DFT results

1. C40 CrSi2, substitutional Br impurity at the Si site (Br_{Si}), 1 out of 18: r²SCAN (remark: doubtful) substitutional energy 5.9 eV
2. VCo2Si3 [R3m], Fe substituting for Co (next to 5 Si and 3 V), 1 in 8: r²SCAN substitutional energy 0.9 eV
3. wolframite NiWO4, substitutional Sb impurity at the Ni site (Sb_{Ni}), 1 out of 4: HSE (remark: not the ground state; doubtful: it includes the strain energy of another functional's geometry) substitutional energy 3.4 eV
4. Na2LiRhH6 [Fm-3m], substitutional Pb impurity at the Li site (Pb_{Li}), 1 out of 4: DFT-LDA (remark: doubtful: it includes the strain energy of another functional's geometry) substitutional energy 3.6 eV